DFT results

Formula; Symmetry; Functional; Calculated band gap [eV]
Y4GaTe3; Cmmm; DFT-r2SCAN; 0.00